DFT results

## ErBi2O4I (P4/mmm)
r2SCAN shifted to the HSE06 gap results
refractive index at 589 nm (across c): 2.58
refractive index at 589 nm (along c): 2.49

## Ti4Pd4Zn (I4/mmm)
r2SCAN results
plasma frequency: 2.66 eV
rms Fermi velocity: 2.33 ×10⁵ m/s
resistivity times mean free path: 17.7 ×10⁻¹⁶ Ω m²
lowest plasma frequency: 2.44 eV
highest plasma frequency: 2.76 eV
resistivity times mean free path along best axis: 16.7 ×10⁻¹⁶ Ω m²

## Rb₂Pa(BO₃)₂ (No. 166)
r2SCAN results
mean Bader charge (Rb): 0.86 e
mean Bader charge (Pa): 2.73 e
mean Bader charge (B): 2.41 e
mean Bader charge (O): -1.54 e

## Ca₈AuBi₅ (No. 82)
r2SCAN+rVV10 results
elastic constant (C11): 77.6 GPa
elastic constant (C12): 17.9 GPa
elastic constant (C13): 19.0 GPa
elastic constant (C33): 75.7 GPa
elastic constant (C44): 14.8 GPa
elastic constant (C66): 18.8 GPa

## BiOF (No. 62)
r2SCAN shifted to the HSE06 gap with spin–orbit coupling results
onset of direct absorption at 1 per μm: 4.18 eV
calculated onset above band gap: 0.07 eV
onset of direct absorption at 10 per μm: 4.44 eV
direct absorption at 589 nm: 0.00 per μm
efficiency of an ideal solar cell 0.5 μm thick by direct absorption: 0.0 %

## Ba5Ga2Al3Sn (P-6m2)
r2SCAN results
bulk modulus: 34 GPa

## Cu2HfTe2Se (C2/m)
r2SCAN results
electrons per atom (filled shells, Cu 3d): 9.8
band centre from the valence band top (filled shells, Cu 3d): -2.93 eV
electrons per atom (filled shells, Hf 5d): 2.9
electrons per atom (filled shells, Te 5s): 1.8
band centre from the valence band top (filled shells, Te 5s): -11.79 eV
electrons per atom (filled shells, Te 5p): 4.5

## FeCoGaAl (No. 119)
r2SCAN results
net moment: 0.00 μB/atom

## Mg₃Co₂Al₇ (No. 15)
r2SCAN results
energy of formation: -0.18 eV/atom

## Ba₃SrPtBi₂ (No. 71)
HSE06 results
calculated least direct gap: 1.07 eV
calculated band gap with spin-orbit coupling: 0.21 eV
calculated least direct gap with spin-orbit coupling: 0.77 eV

## La₅NiZn₂ (No. 55)
r2SCAN results
interband ε2 (0.5 eV): 69
interband ε2 (0.75 eV): 51
interband ε2 (1 eV): 45
interband ε2 (1.25 eV): 38
interband ε2 (1.5 eV): 30
interband ε2 (2 eV): 21

## Mn₂FeSnN (No. 123)
r2SCAN results
states at the Fermi level: 0.35 per eV per atom